| crystal | symmetry | theory | result | expt. |
|---|---|---|---|---|
| tetragonal Ba2OTe | P4/nmm | r²SCAN+rVV10 | density 5.46 g/cc; formation energy ΔE_cp relative to the most competing phases -47 meV per atom; E_coh per atom 4.95 eV atom⁻¹ | - |
| cubic Ni4TiGeO8 | F-43m | r²SCAN+U | density 5.62 g/cc; formation energy ΔE_cp relative to the most competing phases 2 meV per atom | - |
| Ba3In2O6 | I4/mmm | r²SCAN | density 6.41 g/cc; formation energy ΔE_cp relative to the most competing phases -16 meV per atom; E_coh per atom 4.95 eV atom⁻¹ | - |
| B2 CaCd | Pm-3m | r²SCAN+rVV10 | density 4.64 g/cc; formation energy ΔE_cp relative to the most competing phases -40 meV per atom; E_coh per atom 2.14 eV atom⁻¹; electronic density of states at the Fermi level N(E_F) 0.58 per eV per atom | - |
| Sc2RhAl | P4/mmm | r²SCAN | density 5.08 g/cc; formation energy ΔE_cp relative to the most competing phases 30 meV per atom; E_coh per atom 5.04 eV atom⁻¹; electronic density of states at the Fermi level N(E_F) 0.55 per eV per atom | - |
| tetragonal Zr4CuP | P4/mcc | r²SCAN | density 6.75 g/cc; formation energy ΔE_cp relative to the most competing phases 65 meV per atom; E_coh per atom 5.63 eV atom⁻¹; electronic density of states at the Fermi level N(E_F) 0.81 per eV per atom | - |
| PrNiIn4 | Cmcm | r²SCAN | density 8.07 g/cc; formation energy ΔE_cp relative to the most competing phases -3 meV per atom; electronic density of states at the Fermi level N(E_F) 0.37 per eV per atom | - |
| tetragonal Ta3Mn2 | I4/mmm | r²SCAN | density 14.51 g/cc; formation energy ΔE_cp relative to the most competing phases 11 meV per atom; E_coh per atom 6.16 eV atom⁻¹; electronic density of states at the Fermi level N(E_F) 0.28 per eV per atom | - |
| monoclinic Mg2Zr4O | C2/m | r²SCAN | density 5.14 g/cc; formation energy ΔE_cp relative to the most competing phases 111 meV per atom; E_coh per atom 4.90 eV atom⁻¹; electronic density of states at the Fermi level N(E_F) 0.79 per eV per atom | - |
| tetragonal MnCo5Al4 | P4/mmm | r²SCAN | density 6.67 g/cc; formation energy ΔE_cp relative to the most competing phases 16 meV per atom; E_coh per atom 4.57 eV atom⁻¹; electronic density of states at the Fermi level N(E_F) 0.26 per eV per atom | - |
| cubic NiSbS | P2_13 | r²SCAN | density 6.76 g/cc; formation energy ΔE_cp relative to the most competing phases -12 meV per atom; E_coh per atom 3.73 eV atom⁻¹; electronic density of states at the Fermi level N(E_F) 0.40 per eV per atom | density = 6.65 g/cm³ (ullmannite) |
| orthorhombic CaAg2Al | Pnma | r²SCAN | density 5.58 g/cc; formation energy ΔE_cp relative to the most competing phases 6 meV per atom; E_coh per atom 3.14 eV atom⁻¹; electronic density of states at the Fermi level N(E_F) 0.32 per eV per atom | - |
| cubic Ir3Ge7 | Im-3m | PBEsol | density 11.03 g/cc; formation energy ΔE_cp relative to the most competing phases -39 meV per atom; electronic density of states at the Fermi level N(E_F) 0.09 per eV per atom | - |
| rhombohedral LaWN3 | - | r²SCAN | density 9.34 g/cc; formation energy ΔE_cp relative to the most competing phases -93 meV per atom; E_coh per atom 6.47 eV atom⁻¹ | - |
| orthorhombic ZnAlON | Pmc2_1 | r²SCAN | density 4.61 g/cc; formation energy ΔE_cp relative to the most competing phases -10 meV per atom; E_coh per atom 4.87 eV atom⁻¹ | - |
| monoclinic GdTa3O9 | P2_1/m | r²SCAN | density 8.58 g/cc; formation energy ΔE_cp relative to the most competing phases -1 meV per atom; E_coh per atom 7.41 eV atom⁻¹ | - |
| HgAl2S4 | I-4 | r²SCAN | density 4.00 g/cc; formation energy ΔE_cp relative to the most competing phases -32 meV per atom; E_coh per atom 3.76 eV atom⁻¹ | density = 4.11 g/cm³ (tetragonal, chalcopyrite type, X-ray density) |
| CsPN2 | C2/c | r²SCAN | density 4.02 g/cc; formation energy ΔE_cp relative to the most competing phases -31 meV per atom; E_coh per atom 4.09 eV atom⁻¹ | - |
| rhombohedral La2ZnNiO6 | R-3 | r²SCAN+U | density 7.19 g/cc; formation energy ΔE_cp relative to the most competing phases 2 meV per atom | - |
| cubic LaTa4O12 | Im-3m | r²SCAN | density 7.16 g/cc; formation energy ΔE_cp relative to the most competing phases 104 meV per atom; E_coh per atom 7.18 eV atom⁻¹; electronic density of states at the Fermi level N(E_F) 0.20 per eV per atom | - |
| monoclinic LiInGe2O6 | C2/c | r²SCAN+rVV10 | density 5.04 g/cc; formation energy ΔE_cp relative to the most competing phases 35 meV per atom; E_coh per atom 4.89 eV atom⁻¹ | - |
| Cu2MgSnSe4 | I-42m | r²SCAN | density 5.07 g/cc; E_coh per atom 3.47 eV atom⁻¹ | density = 5.188 g/cm³ (tetragonal, polycrystal, directly measured) |
| monoclinic LaCF | C2/m | rev-vdW-DF2 | density 5.74 g/cc; formation energy ΔE_cp relative to the most competing phases -8 meV per atom; electronic density of states at the Fermi level N(E_F) 0.31 per eV per atom | - |
| rhombohedral Ca4Al2Si2O11 | R-3c | r²SCAN+rVV10 | density 3.65 g/cc; formation energy ΔE_cp relative to the most competing phases 26 meV per atom; E_coh per atom 6.37 eV atom⁻¹ | - |
| orthorhombic V3TcB4 | Pmm2 | r²SCAN | density 6.67 g/cc; formation energy ΔE_cp relative to the most competing phases -3 meV per atom; E_coh per atom 6.43 eV atom⁻¹; electronic density of states at the Fermi level N(E_F) 0.44 per eV per atom | - |
| monoclinic B4C | Cm | r²SCAN+rVV10 | density 2.55 g/cc; formation energy ΔE_cp relative to the most competing phases -45 meV per atom; E_coh per atom 6.71 eV atom⁻¹ | B4C (R-3m): density = 2.52 g/cm³ (pore-free), cohesive energy = 3020 kJ/mol, or 6.26 eV per atom |
| monoclinic Bi2MgSnO6 | P2_1/c | r²SCAN | density 8.55 g/cc; formation energy ΔE_cp relative to the most competing phases 41 meV per atom; E_coh per atom 4.43 eV atom⁻¹ | - |
| monoclinic Li2Ti6O13 | C2/m | r²SCAN | density 3.25 g/cc; formation energy ΔE_cp relative to the most competing phases 27 meV per atom; E_coh per atom 6.42 eV atom⁻¹ | - |
| tetragonal CoNb2O6 | P4_2/mnm | r²SCAN | density 5.52 g/cc; formation energy ΔE_cp relative to the most competing phases 21 meV per atom; E_coh per atom 6.37 eV atom⁻¹ | CoNb2O6 (Pbcn): density = 5.56 g/cm³ |
| Sr5Sn2P6 | Pbam | r²SCAN+rVV10 | density 4.11 g/cc; formation energy ΔE_cp relative to the most competing phases -5 meV per atom; E_coh per atom 3.96 eV atom⁻¹ | - |
| tetragonal Sr2Ag2NiO2Se2 | I4/mmm | r²SCAN | density 6.52 g/cc; formation energy ΔE_cp relative to the most competing phases 22 meV per atom; E_coh per atom 4.24 eV atom⁻¹ | - |
| Pr2NiO4 | I4/mmm | r²SCAN+U | density 7.29 g/cc; formation energy ΔE_cp relative to the most competing phases 21 meV per atom | - |